At the PBEsol level, ScNi<sub>4</sub>Sb [F-43m, no. 216] (remark: without LO-TO splitting) shows a top zone-centre optical mode of 358 cm^-1.